Simulation summary

Within r2SCAN+rVV10, Sm3Au3Sb4 in I-43d, #220 is found to have an average Bader volume per Sm atom of 19.0 Å^3, an average Bader volume per Au atom of 24.5 Å^3 and an average Bader volume per Sb atom of 28.9 Å^3.

LaYMg in I4mm, #107 was studied in r²SCAN, where its average Bader volume per La atom equals 34.7 Å^3, its average Bader volume per Y atom equals 29.0 Å^3 and its average Bader volume per Mg atom equals 31.0 Å^3.

Within r2SCAN+rVV10, KPbRhCl6 in P-31c is found to have an average Bader volume per K atom of 21.3 Å^3, an average Bader volume per Pb atom of 25.5 Å^3, an average Bader volume per Rh atom of 13.2 Å^3 and an average Bader volume per Cl atom of 31.8 Å^3.

B2 ScAg in Pm-3m, #221 was studied in r²SCAN, where its average Bader volume per Sc atom equals 12.1 Å^3 and its average Bader volume per Ag atom equals 27.7 Å^3.

Within r²SCAN, TiMn2Pt9 in P4/mmm, #123 is found to have an average Bader volume per Ti atom of 8.6 Å^3, an average Bader volume per Mn atom of 9.7 Å^3 and an average Bader volume per Pt atom of 16.9 Å^3.

Ba2SnSbSe5 in Cmc21 was studied in r2SCAN+rVV10, where its average Bader volume per Ba atom equals 27.5 Å^3, its average Bader volume per Sn atom equals 21.9 Å^3, its average Bader volume per Sb atom equals 24.6 Å^3 and its average Bader volume per Se atom equals 34.4 Å^3.

Zr6PdZn5 in Immm, #71 was studied in r²SCAN, where its average Bader volume per Zr atom equals 16.5 Å^3, its average Bader volume per Pd atom equals 23.6 Å^3 and its average Bader volume per Zn atom equals 19.7 Å^3.

Within r2SCAN+rVV10, La4GaTe2Se in P2/m is found to have an average Bader volume per La atom of 24.7 Å^3, an average Bader volume per Ga atom of 36.9 Å^3, an average Bader volume per Te atom of 42.3 Å^3 and an average Bader volume per Se atom of 34.4 Å^3.

Within r2SCAN+rVV10, LaPdSb in P6_3mc, #186 is found to have an average Bader volume per La atom of 22.4 Å^3, an average Bader volume per Pd atom of 23.5 Å^3 and an average Bader volume per Sb atom of 29.5 Å^3.

Within r²SCAN, Sc4ZnC2Sb in P-6m2, #187 is found to have an average Bader volume per Sc atom of 10.9 Å^3, an average Bader volume per Zn atom of 28.2 Å^3, an average Bader volume per C atom of 18.3 Å^3 and an average Bader volume per Sb atom of 31.6 Å^3.

Y7Ir2S2 in Imm2, #44 was studied in r²SCAN, where its average Bader volume per Y atom equals 18.6 Å^3, its average Bader volume per Ir atom equals 38.6 Å^3 and its average Bader volume per S atom equals 28.8 Å^3.

Y5AgS8 in I-4, #82 was studied in r²SCAN, where its average Bader volume per Ag atom equals 18.3 Å^3, its average Bader volume per Y atom equals 14.2 Å^3 and its average Bader volume per S atom equals 25.2 Å^3.

Ba2AcAg5Se6 in C2/m, #12 was studied in r2SCAN+rVV10, where its average Bader volume per Ag atom equals 21.0 Å^3, its average Bader volume per Ba atom equals 27.4 Å^3, its average Bader volume per Ac atom equals 24.8 Å^3 and its average Bader volume per Se atom equals 31.0 Å^3.

RbCaSnCl5 in C2/c, #15 was studied in r2SCAN+rVV10, where its average Bader volume per Rb atom equals 27.9 Å^3, its average Bader volume per Ca atom equals 13.4 Å^3, its average Bader volume per Sn atom equals 24.1 Å^3 and its average Bader volume per Cl atom equals 34.9 Å^3.

Within r²SCAN, Hf3FeN in Cmcm, #63 is found to have an average Bader volume per Hf atom of 14.9 Å^3, an average Bader volume per Fe atom of 21.3 Å^3 and an average Bader volume per N atom of 12.0 Å^3.

Within r2SCAN+U, RbFeRu2O8 in C2/m, #12 is found to have an average Bader volume per Rb atom of 26.0 Å^3, an average Bader volume per Fe atom of 7.6 Å^3, an average Bader volume per Ru atom of 12.7 Å^3 and an average Bader volume per O atom of 16.3 Å^3.